DFT results

SG4 predicts that the point defect Mg_Sc in hexagonal ScAs (space group P6₃/mmc) (1 in 16) has an average DOS within approximately ±0.4 eV of the Fermi level of 0.193 states/eV per atom.